At the DD-PBE0 on HSE06 geometries level, Ga on Al's site next to interstitial N in wurtzite AlN (P63mc) (charge +1, spin 1, about Cs symmetry, nucleus: Al with 4 N at 1.86 to 1.90 Å, 5.28 Å from the atom with the most spin, mean of 2 alike) (remark: the isotropic part lacks core polarization) shows an isotropic ²⁷Al hyperfine coupling a of 4.71 MHz and an axial ²⁷Al hyperfine coupling b (A∥ = a + 2b) of 0.48 MHz.
At the PBEsol on HSE06 geometries level, the aluminum vacancy adjacent to interstitial hydrogen in θ-Al2O3 (charge 0, spin 1, on the Al site with 4 O at a mean 1.77 Å, about C1 symmetry, nucleus: Al with 4 O at 1.75 to 1.80 Å, 3.4 Å from the atom with the most spin) (remark: the isotropic part lacks core polarization) shows an isotropic ²⁷Al hyperfine coupling a of -6.76 MHz and an axial ²⁷Al hyperfine coupling b (A∥ = a + 2b) of -0.33 MHz.